Computed values

1. BaCdAsF (P4/nmm), +3% uniaxial strain along [001], other dimensions held: PBE0@PBE calculated smallest direct gap 2.453 eV
2. Ca2BiTaO6 (I4/m, No. 87), constrained to the Sr2BiTaO6 lattice: HSE06@PBE calculated smallest direct gap 3.834 eV
3. wurtzite zinc(II) sulfide: GW (G0W0@PBE) calculated smallest direct gap 3.210 eV [measured: band gap 3.91 eV (2H, 2 K, gap at Gamma)]
4. CuAlAsCl (R3m, No. 160): DFT (PBEsol) calculated smallest direct gap 0.982 eV
5. defect chalcopyrite cadmium selenogallate, ε_biax = +1.5% in the (110) plane: HSE06@PBE calculated smallest direct gap 2.142 eV [measured: unstrained CdGa2Se4 (I-4): smallest direct gap 2.5 eV (direct, photoconductivity)]
6. indium telluride chloride (InTeCl) (P63mc, No. 186): GW (G0W0@PBEsol) calculated smallest direct gap 1.353 eV
7. MgZrO3 (Pm-3m): PW91 calculated smallest direct gap 1.136 eV
8. Sn3S5Se (P3m1, No. 156), uniaxial strain ∥ [11-20]: +2%: DFT-LDA calculated smallest direct gap 0.895 eV
9. ScGe2SbTe5 (P3m1, No. 156), +3% equibiaxial strain in (0001), other strain components zero: rev-vdW-DF2 calculated smallest direct gap 0.472 eV
10. InGa3Te4 (P3m1, No. 156): GW (G0W0@PBEsol) (remark: doubtful: the step to a band edge, which was taken from another method's bands, may not hold here) calculated smallest direct gap 0.816 eV
11. SrCaSn2O6 (I-42m, No. 121): DFT (PBE) calculated smallest direct gap 1.968 eV
12. Janus SnSSe (P3m1, No. 156), under 0.5 GPa pressure: r2SCAN+D3(BJ) calculated smallest direct gap 1.585 eV
13. lutetium(III) fluoride (LuF3) (P-3c1, No. 165), uniaxial strain ∥ [0001]: +1.2%: HSE06@PBE calculated smallest direct gap 10.74 eV
14. GeC5 (P3m1, No. 156): HSE06@PBE calculated smallest direct gap 3.764 eV
15. Al2AsSb (R3m, No. 160), uniaxial ε_[11-20] = +3%, ε⊥ = 0: DFT (PBEsol) (remark: doubtful: the gap is so narrow that the bands may be crossed or inverted) calculated smallest direct gap 0.124 eV
16. ZrGe2N4 (R3m, No. 160), uniaxial strain ∥ [0001]: -1.5%: HSE06 hybrid DFT calculated smallest direct gap 2.243 eV